According to GGA-PBEsol, RbNaLi2O2 in Pmn2_1 (+2.4% uniaxial strain along [001]) has a distance from sodium to the furthest atom in its first coordination sphere of 2.494 Å and an average lateral strain of -0.158 %. At the GGA-PBEsol level, Na4SnO4 in P-1 (-1.5% uniaxial strain along [001]) shows a distance from sodium to the furthest atom in its first coordination sphere of 2.608 Å and an average lateral strain of 0.470 %. At the r²SCAN level, Na2ZnBr4 in Pnma (-1.5% biaxial strain in the (001) plane) shows a distance from sodium to the furthest atom in its first coordination sphere of 2.989 Å and a relative change in the (001) interplanar spacing of 1.074 %. According to GGA-PBEsol, NaLiCo2O4 in Pmm2 (-1.6% uniaxial strain along [001]) has a distance from sodium to the furthest atom in its first coordination sphere of 2.294 Å and an average lateral strain of 0.303 %. At the GGA-PBEsol level, Na2Sb2TeSe3 in Pm (-1% biaxial strain in the (001) plane) shows a distance from sodium to the furthest atom in its first coordination sphere of 3.150 Å and a relative change in the (001) interplanar spacing of 0.953 %. At the GGA-PBEsol level, K2NaGaAs2 in Ibam (-2% biaxial strain in the (001) plane) shows a distance from sodium to the furthest atom in its first coordination sphere of 3.382 Å and a relative change in the (001) interplanar spacing of 1.075 %. According to r²SCAN, Na4CuPdF8 in P-1 (-1.6% biaxial strain in the (100) plane) has a distance from sodium to the furthest atom in its first coordination sphere of 2.574 Å. At the GGA-PBEsol level, K3Na3Cu6As4 in Cm (-2.25% biaxial strain in the (001) plane) shows a distance from sodium to the furthest atom in its first coordination sphere of 3.862 Å and a relative change in the (001) interplanar spacing of 2.963 %. At the GGA-PBE level, Na5LiS6 in Amm2 shows a distance from sodium to the furthest atom in its first coordination sphere of 2.976 Å. According to GGA-PBE, KNaLi2Se2 in P4mm (-2% biaxial strain in the (001) plane) (remark: doubtful) has a distance from sodium to the furthest atom in its first coordination sphere of 3.927 Å. According to GGA-PBE, NaLiTaNbO6 in C2 (+1% biaxial strain in the (100) plane) has a distance from sodium to the furthest atom in its first coordination sphere of 2.469 Å and a relative change in the (100) interplanar spacing of -0.436 %. At the GGA-PBEsol level, NaMnO2 (sodium manganese dioxide) in P-1 (-3.6% biaxial strain in the (001) plane) shows a distance from sodium to the furthest atom in its first coordination sphere of 2.365 Å and a relative change in the (001) interplanar spacing of 2.064 %.